First-principles data

compound	symmetry	case	functional	result
ordered In₀.₇₅Al₀.₂₅As₀.₅Sb₀.₅	Amm2	neutral point defect V_Sb, relative to the pure elements, supercell of 32 atoms	r2SCAN+D3(BJ)-ATM	E_form 2.55 eV
ZrTaCSn	P-3m1	(10-10)-oriented surface, film 11.4 angstroms in thickness	PET-OMAD-S (machine-learned potential)	surface formation energy 2.32 J/m^2
hafnium tritelluride (HfTe₃)	P2₁/m	hafnium-site vanadium, 1-in-8 replacement	rVV10	D(E) averaged from about 0.4 eV below to about 0.4 eV above E_F 0.364 states/eV per atom; near-E_F spin polarization 8.36 %; largest atomic spin magnetic moment 0.821 μB
Rb₂Bi₂O₅	P1	-	r2SCAN	VRH Poisson's ratio 0.276; polycrystalline longitudinal sound velocity 2.842 km s⁻¹; transverse sound velocity v_t of the polycrystalline aggregate 1.580 km s⁻¹; θ_D from the mean sound velocity 190.4 K